1. S3 Te1 Tl2 [Pnma]: r2SCAN+rVV10 highest phonon frequency 349 cm-1, mean phonon frequency 128 cm-1, Debye temperature of the mean phonon frequency 245 K, widest phonon gap 83 cm-1, zero point energy 23.8 meV/atom, isochoric specific heat at 298 K 0.226 J/(g K)
2. Br6 K4 Mg1 [R-3c]: r2SCAN+rVV10 highest phonon frequency 251 cm-1, highest longitudinal phonon frequency at gamma 251 cm-1, mean phonon frequency 107 cm-1, Debye temperature of the mean phonon frequency 205 K, widest phonon gap 27 cm-1, zero point energy 19.9 meV/atom
3. S1 Ta6 [P-1]: r2SCAN highest phonon frequency 396 cm-1, mean phonon frequency 161 cm-1, Debye temperature of the mean phonon frequency 308 K, widest phonon gap 77 cm-1, zero point energy 29.9 meV/atom, isochoric specific heat at 298 K 0.147 J/(g K)
4. GaGeSe3 [P-31m]: r2SCAN+rVV10 highest phonon frequency 325 cm-1, mean phonon frequency 153 cm-1, Debye temperature of the mean phonon frequency 294 K, widest phonon gap 29 cm-1, zero point energy 28.5 meV/atom, isochoric specific heat at 298 K 0.311 J/(g K)
5. C6 Cr23 [Fm-3m]: r2SCAN highest phonon frequency 599 cm-1, mean phonon frequency 302 cm-1, Debye temperature of the mean phonon frequency 580 K, widest phonon gap 79 cm-1, zero point energy 56.2 meV/atom, isochoric specific heat at 298 K 0.471 J/(g K)
6. Ca2 In1 La1 Se4 [P2/m]: r2SCAN+rVV10 (remark: may be too low, without LO-TO splitting) highest phonon frequency 243 cm-1
7. Bi1 In1 O3 [Pnma]: r2SCAN highest phonon frequency 595 cm-1, highest longitudinal phonon frequency at gamma 595 cm-1, mean phonon frequency 271 cm-1, Debye temperature of the mean phonon frequency 519 K, widest phonon gap 10 cm-1, zero point energy 50.3 meV/atom
8. bradleyite (Na3Mg(CO3)(PO4)): r2SCAN highest phonon frequency 1595 cm-1, highest longitudinal phonon frequency at gamma 1595 cm-1, mean phonon frequency 466 cm-1, Debye temperature of the mean phonon frequency 893 K, widest phonon gap 259 cm-1, zero point energy 86.6 meV/atom
9. Bi1 O6 V1 Zn2 [P-1]: r2SCAN highest phonon frequency 915 cm-1, highest longitudinal phonon frequency at gamma 915 cm-1, mean phonon frequency 337 cm-1, Debye temperature of the mean phonon frequency 647 K, widest phonon gap 115 cm-1, zero point energy 62.7 meV/atom
10. Hg1 Ir2 S4 [Fd-3m]: r2SCAN highest phonon frequency 418 cm-1, mean phonon frequency 240 cm-1, Debye temperature of the mean phonon frequency 461 K, widest phonon gap 75 cm-1, zero point energy 44.7 meV/atom, isochoric specific heat at 298 K 0.214 J/(g K)
11. As1 Se1 Tb1 [Pnma]: r2SCAN (remark: may be too low, without LO-TO splitting) highest phonon frequency 229 cm-1
12. KGeON [Pca21]: r2SCAN highest phonon frequency 864 cm-1, highest longitudinal phonon frequency at gamma 864 cm-1, mean phonon frequency 355 cm-1, Debye temperature of the mean phonon frequency 680 K, widest phonon gap 260 cm-1, zero point energy 65.9 meV/atom
13. BeAl2SiN4 [I-42m]: r2SCAN highest phonon frequency 1013 cm-1, highest longitudinal phonon frequency at gamma 1013 cm-1, mean phonon frequency 574 cm-1, Debye temperature of the mean phonon frequency 1101 K, widest phonon gap 0 cm-1, zero point energy 106.7 meV/atom
14. As2 Au1 Cu1 Na4 [C2/m]: r2SCAN highest phonon frequency 284 cm-1, highest longitudinal phonon frequency at gamma 284 cm-1, mean phonon frequency 135 cm-1, Debye temperature of the mean phonon frequency 260 K, widest phonon gap 41 cm-1, zero point energy 25.2 meV/atom
15. Ba1 Cu1 In1 Se3 [Cmcm]: r2SCAN+rVV10 (remark: may be too low, without LO-TO splitting) highest phonon frequency 193 cm-1
16. Ge1 Se2 Sn1 [Pmc21]: r2SCAN+rVV10 highest phonon frequency 222 cm-1, mean phonon frequency 119 cm-1, Debye temperature of the mean phonon frequency 229 K, widest phonon gap 19 cm-1, zero point energy 22.2 meV/atom, isochoric specific heat at 298 K 0.276 J/(g K)
17. BaSbSe2F [P-1]: r2SCAN+rVV10 highest phonon frequency 331 cm-1, highest longitudinal phonon frequency at gamma 331 cm-1, mean phonon frequency 137 cm-1, Debye temperature of the mean phonon frequency 262 K, widest phonon gap 16 cm-1, zero point energy 25.4 meV/atom
18. Cd1 Hg2 Mg1 Te4 [I-42m]: r2SCAN+rVV10 highest phonon frequency 260 cm-1, highest longitudinal phonon frequency at gamma 260 cm-1, mean phonon frequency 107 cm-1, Debye temperature of the mean phonon frequency 206 K, widest phonon gap 91 cm-1, zero point energy 19.9 meV/atom
19. Al1 Ca2 Cu1 O5 [Ima2]: r2SCAN (remark: may be too low, without LO-TO splitting) highest phonon frequency 794 cm-1
20. CoSO4·H2O [C2/c]: r2SCAN+U highest phonon frequency 3450 cm-1, highest longitudinal phonon frequency at gamma 3448 cm-1, mean phonon frequency 756 cm-1, Debye temperature of the mean phonon frequency 1450 K, widest phonon gap 1746 cm-1, zero point energy 140.5 meV/atom
21. anatase (TiO2): r2SCAN highest phonon frequency 865 cm-1, highest longitudinal phonon frequency at gamma 860 cm-1, mean phonon frequency 388 cm-1, Debye temperature of the mean phonon frequency 745 K, widest phonon gap 0 cm-1, zero point energy 72.2 meV/atom [measured: TiO2 (phase not stated): Debye temperature = 778 K (calorimetric)]
22. As2 O3 [P21]: r2SCAN+rVV10 highest phonon frequency 839 cm-1, highest longitudinal phonon frequency at gamma 839 cm-1, mean phonon frequency 356 cm-1, Debye temperature of the mean phonon frequency 683 K, widest phonon gap 94 cm-1, zero point energy 66.2 meV/atom [measured: As2 O3 (phase not stated): Debye temperature = 140 K (calorimetric, Debye fit near T = 0.3 theta)]
23. Al1 Cr2 [I4/mmm]: r2SCAN (remark: may be too low, without LO-TO splitting) highest phonon frequency 380 cm-1
24. Cu1 Eu1 P1 [P63/mmc]: r2SCAN highest phonon frequency 337 cm-1, mean phonon frequency 165 cm-1, Debye temperature of the mean phonon frequency 316 K, widest phonon gap 91 cm-1, zero point energy 30.7 meV/atom, isochoric specific heat at 298 K 0.285 J/(g K)